Calculated properties

1. CdI (R3m, rhombohedral), bands: hse06, direction: fastest, kelvin: 300, field: 100, length: 50: ensemble Monte Carlo (on r²SCAN's valleys corrected by HSE06) peak drift velocity vp of electrons 0.56 10⁷ cm/s, applied field needed to bring electrons to 90% of their highest drift velocity 25 kV/cm, electron peak-velocity field 35 kV/cm, electron velocity roll-off from the peak field Ep to 2E_p 25 %, electron vd (100 kV/cm) 0.35 10⁷ cm/s, average carrier energy for electrons under a 100 kV/cm applied field 0.403 eV
2. BeSiSe3 (Cc, monoclinic), bands: hse06, direction: fastest, kelvin: 300, field: 100, length: 50: ensemble Monte Carlo (on r²SCAN's valleys corrected by HSE06) (remark: with couplings borrowed from higher states) peak drift velocity vp of electrons 0.81 10⁷ cm/s, applied field needed to bring electrons to 90% of their highest drift velocity 290 kV/cm, electron velocity roll-off from the peak field Ep to 2E_p 10 %, electron vd (100 kV/cm) 0.43 10⁷ cm/s, average carrier energy for electrons under a 100 kV/cm applied field 0.050 eV, electron v_avg from x = 0 to 50 nm under an applied field of 100 kV/cm 0.42 10⁷ cm/s